Calculated properties

According to HSE06 hybrid DFT, Ag₂CuInS₄(100) in I-4 (5.6 Å film) has a theoretical band gap of 1.71 eV.
According to mBEEF, the point defect Ge_{Ga} in MgGa₂SnAs₄ in I-42m (1 in 8) has a theoretical largest gap near EF of 0.493 eV and a theoretical energy gap between occupied and unoccupied states of 0.000 eV.
According to r2SCAN meta-GGA, the (100) surface of Cd2Hg3Te5 in Imm2 (6.9 Å film) has a VBM depth below vacuum of 5.23 eV.
According to SCAN+rVV10, MgCd3STe3 in R3m has a hole effective mass (harmonic mean over directions) of 0.239 m₀.
According to HSE06 hybrid DFT, V₂Sn(110) in I4/mmm (4.6 Å film) has a DOS within ~0.2 eV of EF of 0.731 states/eV per atom.
According to HSE06 hybrid DFT, the point defect Ge_{P} (site 1 of 4) in Ga₃Al₂NP₄ in Cm (1 in 12) has a theoretical largest gap near EF of 1.067 eV and a theoretical energy gap between occupied and unoccupied states of 0.000 eV.
According to r2SCAN meta-GGA, Pt₂NiCu₉(0001) in P-3m1 (6.3 Å film) has an average nearest-neighbor distance of 2.527 Å, a vertical distance between the film's topmost and bottommost nuclei of 4.136 Å and a separation of the closest pair of atoms of 2.521 Å.
According to mTASK, Zn3CdSTe3 in R3m has a hole effective mass (harmonic mean over directions) of 0.313 m₀.
At the GAM level, a neutral Zn-on-Be antisite in BeZnSe2 in Pmc21 (32-atom cell, from the pure elements) shows a formation energy E_f of -0.65 eV.
At the HSE06 hybrid DFT level, cubic Laves phase TbAl₂ (remark: doubtful: the run may have ended in a false, metastable or unconverged electronic or spin state) shows a DOS within ~0.4 eV of EF of 1.199 states/eV per atom, a spin polarisation in the vicinity of the Fermi level of -75.59 % and a maximum site-projected spin moment of 6.690 Bohr magnetons.
At the vdW-DF3-opt2 level, Ca₂NbN₃(100) in C2/c (9.2 Å film) shows a theoretical direct gap Eg,dir of 1.520 eV.
At the r2SCAN+rVV10+SOC level, ordered Hf₀.₇₅Zr₀.₂₅C(110) in P4/mmm (11.6 Å film) shows a workfunction of 4.19 eV.
At the DFT (PBEsol) level, CaAu₂Al(100) in Pnma (3.7 Å film) shows a theoretical band gap of 0.00 eV.
At the r2SCAN meta-GGA level, the point defect V_{Ge}[0] in WGeAs in C2/m (36-atom cell, from the pure elements) shows a formation energy E_f of 3.09 eV.
According to HSE06 hybrid DFT, the point defect V_{La}[0] in ordered LaAs₀.₅Sb₀.₅ in P6₃/mmc (32-atom cell, from the pure elements) (remark: doubtful: it includes the strain energy of another functional's geometry) has a formation energy E_f of 6.28 eV.
According to DFT (PBEsol), Cs₂MoOCl₅(100) in I4mm (10.7 Å film) has a VBM depth below vacuum of 5.24 eV.